Simulation summary

Calculations on a surface Hf atom (bonded to 6 O, and to O of the adsorbate; 1.6 Å below the adsorbate-free surface's top heavy atom) beside reacted acetic acid (split into C2H3O2 (on Hf) and H (on N)) on aminated (001)-oriented monoclinic HfO2 with surface densities of 3.8 nm⁻² for bridging NH2 and 3.8 nm⁻² for bridging OH (at a coverage of 0.95/nm²) with HSE06 ΔSCF on r2SCAN+rVV10 geometries (remark: its lab check passed, but had no case like this; the surface is metastable, as it has a lower form; other products may be lower; less sure for a transition metal in a compound) yield a XPS chemical shift of Hf 4f7/2 from the substrate component of 0.17 eV.